When wurtzite-derived BeSiN2 is calculated with r2SCAN, the maximum thickness-shear electromechanical coupling coefficient k² is 0.2 %, the largest thin-film piezoelectric coefficient e31,f is 0.21 C m⁻² and the largest energy harvesting figure of merit e31,f²/ε is 0.6 GPa.
We ran r2SCAN on melilite-type Ca2BeSi2O7 and found that its maximum thickness-shear electromechanical coupling coefficient k² is 6.0 %, its largest thin-film piezoelectric coefficient e31,f is 0.59 C m⁻² and its largest energy harvesting figure of merit e31,f²/ε is 4.6 GPa.
When Ba3Fe2TeO9 (#186) is calculated with r2SCAN+U and HSE06, the maximum thickness-shear electromechanical coupling coefficient k² is 2.3 %, the largest thin-film piezoelectric coefficient e31,f is 0.49 C m⁻² and the largest energy harvesting figure of merit e31,f²/ε is 1.2 GPa.
We ran r2SCAN and HSE06 on Ca4GdO(BO3)3 (#8) and found that its maximum thickness-shear electromechanical coupling coefficient k² is 8.3 %, its largest thin-film piezoelectric coefficient e31,f is 0.69 C m⁻² and its largest energy harvesting figure of merit e31,f²/ε is 4.9 GPa.
We ran r2SCAN+U and HSE06 on BaSrMnO4 (#107) and found that its maximum thickness-shear electromechanical coupling coefficient k² is 0.8 %, its largest thin-film piezoelectric coefficient e31,f is 0.26 C m⁻² and its largest energy harvesting figure of merit e31,f²/ε is 0.39 GPa.
When Ca(OH)Cl (#186) is calculated with r2SCAN, the maximum thickness-shear electromechanical coupling coefficient k² is 13.7 %, the largest thin-film piezoelectric coefficient e31,f is 0.68 C m⁻² and the largest energy harvesting figure of merit e31,f²/ε is 6.9 GPa.
We ran r2SCAN+U and HSE06 on CuNiV4O12 (#5) and found that its maximum thickness-shear electromechanical coupling coefficient k² is 0.6 %, its largest thin-film piezoelectric coefficient e31,f is 0.23 C m⁻² and its largest energy harvesting figure of merit e31,f²/ε is 0.5 GPa.
When Nd3TaO7 (#20) is calculated with r2SCAN, the maximum thickness-shear electromechanical coupling coefficient k² is 0.2 %, the largest thin-film piezoelectric coefficient e31,f is 0.24 C m⁻² and the largest energy harvesting figure of merit e31,f²/ε is 0.26 GPa.
We ran r2SCAN on Cu6SnWSe8 (#216) and found that its maximum thickness-shear electromechanical coupling coefficient k² is 0.0 %, its largest thin-film piezoelectric coefficient e31,f is 0.03 C m⁻² and its largest energy harvesting figure of merit e31,f²/ε is 0 GPa.
We ran r2SCAN on KHC4O4Cl2 (#1) and found that its maximum thickness-shear electromechanical coupling coefficient k² is 2.3 %, its largest thin-film piezoelectric coefficient e31,f is 0.18 C m⁻² and its largest energy harvesting figure of merit e31,f²/ε is 0.58 GPa.
We ran r2SCAN+rVV10 and r2SCAN on Ba4O3 (#215) and found that its maximum thickness-shear electromechanical coupling coefficient k² is 0.3 %, its largest thin-film piezoelectric coefficient e31,f is 0.11 C m⁻² and its largest energy harvesting figure of merit e31,f²/ε is 0.06 GPa.
We ran r2SCAN on La3GaO6 (#36) and found that its maximum thickness-shear electromechanical coupling coefficient k² is 0.6 %, its largest thin-film piezoelectric coefficient e31,f is 0.35 C m⁻² and its largest energy harvesting figure of merit e31,f²/ε is 0.9 GPa.
We ran r2SCAN on CdAsP (#24) and found that its maximum thickness-shear electromechanical coupling coefficient k² is 1.4 %, its largest thin-film piezoelectric coefficient e31,f is 0.45 C m⁻² and its largest energy harvesting figure of merit e31,f²/ε is 1.4 GPa.
We ran r2SCAN+rVV10 and r2SCAN on BaAg2TiSe3S (P1) and found that its maximum thickness-shear electromechanical coupling coefficient k² is 4.6 %, its largest thin-film piezoelectric coefficient e31,f is 0.49 C m⁻² and its largest energy harvesting figure of merit e31,f²/ε is 1.7 GPa.
We ran r2SCAN+rVV10 and r2SCAN on Ag3TaTe2Se2 (Cmm2) and found that its maximum thickness-shear electromechanical coupling coefficient k² is 2.0 %, its largest thin-film piezoelectric coefficient e31,f is 0.13 C m⁻² and its largest energy harvesting figure of merit e31,f²/ε is 0.31 GPa.
We ran r2SCAN on InGa3N4 (#8) and found that its maximum thickness-shear electromechanical coupling coefficient k² is 3.8 %, its largest thin-film piezoelectric coefficient e31,f is 0.71 C m⁻² and its largest energy harvesting figure of merit e31,f²/ε is 4.9 GPa.
When melilite-type Ba2FeGe2O7 is calculated with r2SCAN+U and HSE06, the maximum thickness-shear electromechanical coupling coefficient k² is 0.6 %, the largest thin-film piezoelectric coefficient e31,f is 0.15 C m⁻² and the largest energy harvesting figure of merit e31,f²/ε is 0.3 GPa.
When Ba3Pb2(BO3)3Cl (#20) is calculated with r2SCAN, the maximum thickness-shear electromechanical coupling coefficient k² is 0.5 %, the largest thin-film piezoelectric coefficient e31,f is 0.17 C m⁻² and the largest energy harvesting figure of merit e31,f²/ε is 0.25 GPa.
We ran r2SCAN+rVV10 and HSE06 on Mg4MnTe4Se (#82) and found that its maximum thickness-shear electromechanical coupling coefficient k² is 1.7 %, its largest thin-film piezoelectric coefficient e31,f is 0.16 C m⁻² and its largest energy harvesting figure of merit e31,f²/ε is 0.38 GPa.
We ran r2SCAN+rVV10 and r2SCAN on BaAu2SnSeS3 (#1) and found that its maximum thickness-shear electromechanical coupling coefficient k² is 1.6 %, its largest thin-film piezoelectric coefficient e31,f is 0.28 C m⁻² and its largest energy harvesting figure of merit e31,f²/ε is 0.66 GPa.
When Zn2SnGeN4 (I-4) is calculated with r2SCAN, the maximum thickness-shear electromechanical coupling coefficient k² is 2.0 %, the largest thin-film piezoelectric coefficient e31,f is 0.50 C m⁻² and the largest energy harvesting figure of merit e31,f²/ε is 2.5 GPa.
When MnTiV2O6 (#1) is calculated with r2SCAN+U and HSE06, the maximum thickness-shear electromechanical coupling coefficient k² is 14.5 %, the largest thin-film piezoelectric coefficient e31,f is 1.86 C m⁻² and the largest energy harvesting figure of merit e31,f²/ε is 20.1 GPa.
We ran r2SCAN on FeSi4P4 (#1) and found that its maximum thickness-shear electromechanical coupling coefficient k² is 0.3 %, its largest thin-film piezoelectric coefficient e31,f is 0.21 C m⁻² and its largest energy harvesting figure of merit e31,f²/ε is 0.2 GPa.
We ran r2SCAN+rVV10 and r2SCAN on MgGaAlTe2Se2 (#5) and found that its maximum thickness-shear electromechanical coupling coefficient k² is 0.8 %, its largest thin-film piezoelectric coefficient e31,f is 0.22 C m⁻² and its largest energy harvesting figure of merit e31,f²/ε is 0.59 GPa.